According to r²SCAN+U, NiAuO2 [P63/mmc] has a plasma frequency of 4.11 eV, a √⟨v_F²⟩ of 3.80 ×10⁵ m/s, an electrical resistivity times electron MFP of 12.6 ×10⁻¹⁶ Ω m², a smallest principal plasma frequency of 3.74 eV, a maximum plasma frequency of 4.28 eV and an electrical resistivity times electron mean free path (ρ·λ) for transport along the best axis of 12.0 ×10⁻¹⁶ Ω m².